Computed values

When Cs3Ca2CdF9 (P-3m1, No. 164) is calculated with r2SCAN shifted to the HSE06 gap, the threshold energy for direct absorption of 1 per micrometer is 8.24 eV, the calculated energy difference ΔE (absorption onset minus band gap) is 0.41 eV, the threshold energy for direct absorption of 10 per micrometer is 8.64 eV, the direct-transition absorption coefficient α(589 nm) is 0.00 per μm and the ideal solar conversion efficiency of a 0.5 micron thick PV cell without phonon-assisted absorption is 0.0 %. When Ru2IrGa4 (I4/mmm, No. 139) is calculated with DFT-r2SCAN, the Ru 4d PDOS at EF (states/eV/Ru atom) is 0.33, the Ir 5d PDOS at EF (states/eV/Ir atom) is 0.14, the Ga 4s PDOS at EF (states/eV/Ga atom) is 0.008 and the Ga 4p PDOS at EF (states/eV/Ga atom) is 0.12. When Ru5Pt (Amm2, No. 38) is calculated with DFT-r2SCAN, the Ru 4d PDOS at EF (states/eV/Ru atom) is 0.73 and the Pt 5d PDOS at EF (states/eV/Pt atom) is 0.46. We ran r2SCAN+rVV10 on Tb(OH)2Br (P2_1/m, No. 11) and found that its distance between the nearest oxygen and hydrogen atoms is 0.97 Å, its distance between the nearest terbium and oxygen atoms is 2.33 Å and its distance between the nearest hydrogen and bromine atoms is 2.57 Å. When C13H10CuN2O4 (P2_1, No. 4) is calculated with r2SCAN+rVV10, the Vzz at the Cu nucleus is -17.6 ×10²¹ V/m², the EFG asymmetry (Cu) is 0.21, the Cu quadrupolar coupling constant CQ (absolute value) is 93.7 MHz and the highest nuclear quadrupole resonance frequency of copper is 47.2 MHz. When Y5AgS4 (C2/m, No. 12) is calculated with DFT-r2SCAN, the ħω_p is 2.88 eV, the Fermi-surface rms average of vF is 3.79 ×10⁵ m/s, the ρ·λ is 23.8 ×10⁻¹⁶ Ω m², the smallest principal plasma frequency is 2.52 eV, the max. plasma freq. is 3.07 eV and the electrical resistivity times electron mean free path (ρ·λ) for transport along the best axis is 21.4 ×10⁻¹⁶ Ω m². When K2CdHfSe4 (P2/m) is calculated with r2SCAN+SOC, the energy separation of the spin-split valence bands is 0.00 meV, the k-linear spin-splitting coefficient of the valence band is 0.00 eV Å, the magnitude of the conduction-band spin splitting is 0.00 meV and the spin-splitting parameter α of the conduction band is 0.00 eV Å. We ran DFT-r2SCAN on TaNiPd2 (Pmmn, No. 59) and found that its Ta 5d PDOS at EF (states/eV/Ta atom) is 0.69, its Ni 3d PDOS at EF (states/eV/Ni atom) is 0.53 and its Pd 4d PDOS at EF (states/eV/Pd atom) is 0.19. When La2MnPt4Ga3 (P-4m2, No. 115) is calculated with DFT-r2SCAN, the Vzz at the La nucleus is -4.79 ×10²¹ V/m², the EFG asymmetry (La) is 0.87, the La quadrupolar coupling constant CQ (absolute value) is 23.9 MHz, the highest nuclear quadrupole resonance frequency of lanthanum is 4.70 MHz, the Vzz at the Mn nucleus is 1.22 ×10²¹ V/m² and the EFG asymmetry (Mn) is 0.00. When Bi2CoO6 (Pnnm, No. 58) is calculated with r2SCAN+U, the distance between the nearest cobalt and oxygen atoms is 1.88 Å and the distance between the nearest bismuth and oxygen atoms is 2.14 Å. We ran DFT-r2SCAN on Na4Ga3Ge3O12I sodalite and found that its conduction-band effective mass is 0.43 mₑ. When K2TaO3F (I4mm, No. 107) is calculated with DFT-r2SCAN, the conduction-band density-of-states effective mass is 1.5 mₑ, the effective DOS Nc (T = 300 K) is 4.8e+19 cm⁻³, the CB1–CB2 separation is 1.71 eV, the hole mass is 1.7 mₑ, the hole DOS mass mdh is 3.6 mₑ and the NV (300 K) is 1.7e+20 cm⁻³.